{"formula": "amorphous form of In₂O₃", "case": "In atom (bonded to 5 O; to 6 O without the defect; 2.65 Å from the defect) at an O vacancy holding one H (charge +1; as H on metal; the missing O was bonded to 3 In; nearest metals In at 2.3 Å, In at 2.7 Å, In at 2.8 Å, In at 2.8 Å and In at 3.6 Å)", "xc": "LAK on r2SCAN geometries", "remark": "such values missed their lab check, which had only other elements; a learned potential made the glass", "indium-115 quadrupolar coupling C_Q [MHz]": 295}
{"formula": "bond scission of adsorbed CH₂CHCHCH₂O that gives CH₂CHCHCH₂* and O* on iridium (211)", "xc": "rev-vdW-DF2", "remark": "not checked against measurements", "surface reaction energy ΔE, each adsorbate in its own cell [eV]": -0.80}
{"formula": "m-zirconium oxide", "case": "technetium incorporated on the zirconium sublattice, lowest formation energy configuration for each q", "xc": "r2SCAN", "remark": "not checked against measurements", "charge-state transition level (+1/0) referenced to the VBM [eV]": 1.48, "shift per unit pressure of the (+1/0) defect level measured from the valence band edge, ET − EV [meV/GPa]": 36, "∂(E_CBM − ε(+1/0))/∂P [meV/GPa]": -35}
{"formula": "polar Pca2₁ Hf₀.₅Zr₀.₅O₂ containing Zn on 3.12% of cation sites together with compensating O-site vacancies on 1.56% of O sites", "case": "zero stress, single Zr₁₆Hf₁₅ZnO₆₃ SQS, single domain, axis 1 ∥ long axis, axis 3 ∥ P (fluorite reference)", "xc": "PBEsol", "remark": "not checked against measurements", "piezoelectric constant e33 [C/m2]": -1.31, "piezoelectric constant e31 [C/m2]": -1.48, "piezoelectric constant e32 [C/m2]": -1.59, "piezoelectric constant e15 [C/m2]": -0.21, "piezoelectric constant e24 [C/m2]": 0.69}
{"formula": "clean Si(001)-2×1, with its top layer of Sb", "case": "neutral Sb atom on Si's site, 2.36 nm² cell", "xc": "r2SCAN+rVV10", "remark": "includes a rearrangement of the surface", "mean length of the Sb atom's bonds to the host (in the third atomic layer (under a dimer row)) [Å]": 2.54}
{"formula": "amorphous SiO2 with 4.1 OH per nm²", "case": "reaction O-H* + (O)2ZrCl2* → (O)3ZrCl* + HCl (later ligand exchange; following O-H* + ZrCl4 → O-ZrCl3* + HCl and then O-H* + O-ZrCl3* → (O)2ZrCl2* + HCl; the grafted Zr is bonded to two O and one OH of the surface), 1.45 nm² cell", "xc": "transition-state theory on rev-vdW-DF2//r2SCAN+rVV10", "remark": "r2SCAN+rVV10 missed its lab check on barriers; one patch of a glass that a learned potential made; the products lie above the transition state", "log10(k/s⁻¹) at 100 °C": 2.7, "log10(k/s⁻¹) at 200 °C": 4.9, "log10(k/s⁻¹) at 300 °C": 6.4, "log10(k/s⁻¹) at 400 °C": 7.5}
{"formula": "a Si dangling bond (backed by two Si and one Ge) with added F near the interface of HfO2/SiO2 on Si0.5Ge0.5(001) strained to Si", "case": "0.6 Å into the Si0.5Ge0.5 from interface 1, the upper (001) face of Si0.5Ge0.5 against SiO2", "xc": "r2SCAN", "remark": "one site in one model; the site was built around H, so may be tight; a lower structure may be missing; not checked against measurements", "energy gain on capture of a free F atom (positive if bound) without change of the charge state 0 [eV]": 5.79, "binding energy relative to an isolated F atom (positive if bound) with the Fermi level at the valence band maximum of Si₀.₅Ge₀.₅ [eV]": 5.79, "Eb vs. free F atom (EF = Ev + Eg/2 in Si₀.₅Ge₀.₅, > 0 if bound) [eV]": 5.68, "binding energy with respect to free atomic fluorine for a Fermi level at the Si₀.₅Ge₀.₅ conduction-band edge (positive means favourable) [eV]": 5.47}
{"formula": "dissociative attachment process e + O₃ → O⁻ + O₂ in the gas phase", "case": "parent molecule: ozone", "xc": "PBE0-D3(BJ)//ωB97X-D3(BJ)", "remark": "not checked against measurements", "reaction threshold energy from thermochemistry at 0 K [eV]": -0.67}
{"formula": "interstitial H near the interface of HfO2/SiO2 on Si0.75Ge0.25(001) strained to Si", "case": "1.0 Å into the Si0.75Ge0.25 from interface 1, the upper (001) face of Si0.75Ge0.25 against SiO2, bonded to 2 Si at charge +1, bonded to 1 Si at charge -1, Fermi level at the VBM of Si0.75Ge0.25, against H2 molecules", "xc": "HISS", "remark": "one site in one model; not checked against measurements", "formation energy of the defect with charge q = +1 [eV]": 0.60}
{"formula": "lone F atom on a substrate-free monolayer of hexagonal BN with one vacant B site", "case": "at a site where it displaces an atom of the sheet", "xc": "r2SCAN+rVV10", "remark": "bonds of the sheet break open; new bonds form within the sheet", "perpendicular distance to the sheet mid-plane [Å]": 1.65, "in-plane distance from the defect centre [Å]": 1.90, "shortest guest–sheet F–B distance [Å]": 1.35}
{"formula": "Al + W system (two neutral atoms in free space)", "case": "most stable electronic state found within the spin-unrestricted approach", "xc": "scalar-relativistic r2SCAN", "Nα − Nβ at R = 2.4 Å": 5}
{"formula": "free-standing Hf₀.₅Zr₀.₅O₂ slab (parent phase: polar orthorhombic Pca21, orientation: (111), cation layers: 3)", "case": "polar c axis, layer-by-layer Hf/Zr ordering, 4 adsorbed H₂O per face per 45 Å² surface unit cell", "xc": "r2SCAN+rVV10", "remark": "not checked against measurements; some molecules are loosely bound and turn easily; sensitive to the arrangement of H; the k-mesh can miss a band edge", "χ (bulk CBM, P⁺ surface) [eV]": 0.97, "electron affinity (EA) based on the bulk conduction band edge, on the face with negative polarisation charge [eV]": 3.35}
{"formula": "monoclinic hafnium dioxide", "case": "pair made of indium incorporated on the hafnium sublattice and carbon incorporated on the oxygen sublattice, charge 0, at a 3-fold site of O, C1 symmetry, atom: the defect's C, with 1 O, 1 In and 2 Hf as neighbours", "xc": "r2SCAN", "highest single-atom vibrational wavenumber with all other atoms frozen [cm^-1]": 749, "ν̃_E (intermediate-stiffness axis, all other atoms fixed) [cm^-1]": 571, "ν̃_E (softest axis, all other atoms fixed) [cm^-1]": 411}
{"formula": "4H-SiC(0001), with one H on each top Si atom, after replacing 3.1 H per nm² by F", "case": "surface unit cell of 0.98 nm²", "xc": "r2SCAN+rVV10", "remark": "on the hexagonally stacked one of this polytype's two terraces", "q_F from Bader charge analysis, averaged over added F with 1 Si in the first coordination shell [e]": -0.88, "mean F-Si bond distance for added F coordinated to 1 Si [Å]": 1.601}
{"formula": "complexation equilibrium [AuBr(H₂O)₃]²⁺ + Br⁻ ⇌ [AuBr₂(H₂O)₂]⁺ + H₂O in water", "xc": "ωB97M-V/C-PCM//B3LYP-D4 with no outer waters", "remark": "the same calculation in ωB97M-V/SMD missed its lab check", "log10 of the stability constant at 25 °C": 30.8}
{"formula": "gas-phase ion-pair formation e⁻ + MoCl2(PMe3)2 → MoCl2(PMe3)⁻ + PMe3⁺ + e⁻", "xc": "PBE0-D3(BJ)//ωB97X-D3(BJ)", "remark": "not checked against measurements; a ground state's spin is unsure", "reaction threshold energy from thermochemistry at 0 K [eV]": 8.31}
{"formula": "slab of Si(111) whose top-layer atoms are each capped with one H", "case": "etch step (*Si)3Si• + FNO(g) → (*Si)3SiF + NO(g) (the dangling bond taking F from FNO), 1.15 nm² supercell", "xc": "r2SCAN+rVV10", "remark": "its k-points omit Γ, so the gap may be too wide", "E_HOMO − E_vac of the slab before reaction [eV]": -5.06, "lowest unoccupied level of the slab relative to the vacuum level before reaction [eV]": -3.96}
{"formula": "free-standing ZrO₂ slab (parent phase: polar orthorhombic Pca21, orientation: (001), cation layers: 6)", "case": "polar axis ∥ c, per 1×2 cell (53 Å²): 2 adsorbed OH⁻ (+P face), 2 adsorbed H⁺ (−P face), 1 Si_Zr (outermost cation layer, +P face)", "xc": "LDA on r2SCAN+rVV10 geometries", "remark": "the same calculation in r2SCAN+rVV10 missed its lab check", "energy change on moving Si from the middle of the film to this site (negative if favorable) [eV per Si]": -1.141}
{"formula": "third transition state in the aqueous cleavage of the Si-N bond of SiH(NH2)2-NHSiH3 (a cluster model of hydrogen-rich nitride or polysilazane) by HF2⁻", "case": "3 further explicit waters, etchant at 1 mol/L, associative path; at this point: H transfer", "xc": "B3LYP-D4/C-PCM", "length of the Si–N bond to the leaving group [Å]": 1.942, "imaginary frequency magnitude [cm^-1]": 859}
{"formula": "amorphous InGaZnO4 with 6.9 OH per nm²", "case": "reaction O-H* + HfCl4 → O-HfCl3* + HCl at a full inhibitor layer of aniline (bound by aniline + OH* → C6H6N* + H2O; 4.3 per nm²), 1.16 nm² cell", "xc": "rev-vdW-DF2//r2SCAN+rVV10", "remark": "not checked against measurements; from a constrained structure, not a true saddle; one patch of a glass that a learned potential made; the slab has a lower form; the top may be a constrained point on the way into the layer", "ΔETS (vs. separated reactants) [eV]": 1.15, "activation barrier relative to the adsorbed state [eV]": 1.59, "ETS(inhibited) − ETS(uninhibited), each at its best site [eV]": 2.59}
{"formula": "gaseous Pd(PF3)2", "case": "name: bis(trifluorophosphine)palladium", "xc": "PBE0-D3(BJ)//ωB97X-D3(BJ)", "remark": "not checked against measurements", "ionisation energy (vertical) [eV]": 9.20, "adiabatic ionisation potential (AIP) [eV]": 8.36, "vertical first electron affinity [eV]": 0.52, "EA (adiabatic) [eV]": 0.83, "anion vertical detachment energy [eV]": 1.14}
{"formula": "near-interface Si dangling bond with three N back-bonds at Si₃N₄/GaN(11̄00)", "case": "5.0 Å into the amorphous Si3N4 from interface 2, total charge 0, reaction: Si• + H2 → Si-H + H", "xc": "HISS", "remark": "one path at one site in one model; the bonds that change differ from those named; the released atom ends up bonded, not free; an end point may not be fully relaxed; not checked against measurements", "forward reaction barrier [eV]": 0.42}
{"formula": "gas-phase reaction TeHMe → TeMe + H", "xc": "ωB97M-V//PBE0-D3(BJ)", "remark": "spin-orbit coupling is treated only roughly", "reaction enthalpy for bond cleavage at 298 K [kJ mol⁻¹]": 262.4, "Gibbs free energy of reaction at 298 K and 1 bar [kJ mol⁻¹]": 233, "Gibbs free energy of reaction at 500 K and 1 bar [kJ mol⁻¹]": 212, "Gibbs free energy of reaction at 700 K and 1 bar [kJ mol⁻¹]": 191}
{"formula": "an isolated pair of neutral Sc and Ta atoms", "case": "lowest electronic state found, head-on collision, by centre-of-mass energy", "xc": "scalar-relativistic MP2", "remark": "not checked against measurements; lacks spin-orbit coupling, which matters here", "distance of closest approach at 100 eV [Å]": 1.056}